formula	space group	case	theory	result
K2Na2IrO4 (potassium sodium iridium oxide)	P21/c	(10-2)-oriented surface, terminated by K over Na	r²SCAN	surface energy per unit area 0.49 J/m^2
cubic Y2O3	Ia-3	Si replacing Y next to the O vacancy	HSE	metastable (3−/2−) level relative to the valence band maximum 4.98 eV; metastable (3−/2−) level's depth below the conduction band minimum 0.68 eV
CoBa2Si2O7	P-421m	(101)-oriented surface, terminated by O (out of SiO3) over Ba, SiO2 (out of SiO3) and Co, from the bulk band edges	r²SCAN+U	electron affinity 0.83 eV
Bi2NiTiO6 (bismuth nickel titanium oxide)	R3	(11-20)-oriented surface, terminated by O over a half layer of O and O and, on the other side, terminated by a half layer of O over O	r²SCAN+U	mean surface excess energy per unit area 0.89 J/m^2; energy of the lowest unoccupied surface state below the CBM 0.55 eV; azimuthally averaged mean surface stress (tensile > 0) 0.3 N/m